Simulation summary

Q: What does r²SCAN give for TiVSi4 in P2/c (+2% uniaxial strain along [100], other dimensions held)?
A: The average nearest-neighbor distance is 2.492 Å, the minimum distance from Ti to its nearest neighbors is 2.556 Å and the maximum first-shell bond length around titanium is 2.778 Å.

Q: What does DFT-LDA give for Sr2ZrTiO6 in P4/mmm, no. 123 (remark: doubtful: it includes the strain energy of another functional's geometry)?
A: The formation enthalpy is -3.7 eV/atom.

Task: estimate the GGA-PBEsol result for CsCl-type SiCo.
Answer: average DOS within approximately ±0.2 eV of the Fermi level 0.803 states/eV per atom, mean Fermi speed 2.580 10⁵ m/s, near-EF spin polarization -58.01 % and maximum local spin moment 0.614 Bohr magnetons

Task: estimate the optB88-vdW result for SbNbF8 in Cmmm, no. 65.
Answer: volume 14 A^3/atom

Task: estimate the RPBE result for Ca2AlTaO6 in I4/m, no. 87 (at 16 GPa).
Answer: me* 1.26 m_0

Task: estimate the PBE+D3(BJ) result for Na6SbBi in P-6m2, no. 187.
Answer: volume 29 A^3/atom

Task: estimate the DFT-LDA result for CaSnO3 in R-3 (+1% uniaxial strain along [0001]).
Answer: theoretical direct gap Eg,dir 3.283 eV

Q: What does GFN1-xTB (tight binding) give for ordered Sn0.5Ge0.25Si0.25 in Pmm2, no. 25 (remark: without LO-TO splitting)?
A: The maximum zone-center phonon frequency (no LO-TO splitting) is 345 cm-1.

Task: estimate the vdW-DF-C09 result for Ti7C3N4 in R3m, no. 160 (+1.5% biaxial strain in the (11-20) plane).
Answer: average DOS within approximately ±0.4 eV of the Fermi level 0.326 states/eV per atom

Q: What does EAM (force field) give for MoCo9 in P-6m2, no. 187 (-0.8% biaxial strain in the (0001) plane)?
A: The volume is 12 A^3/atom.

Q: What does RPBE give for CsGeI2Br in P4/mmm?
A: The theoretical bandgap is 0.5 eV.

Q: What does MACE-MPA-0 (machine-learned potential) give for MnCoGeSi in P21, no. 4 (+2% biaxial strain in the (001) plane)?
A: The elastic strain energy is 8.232 meV/atom and the mean biaxial stress (tension positive) is 5.297 GPa.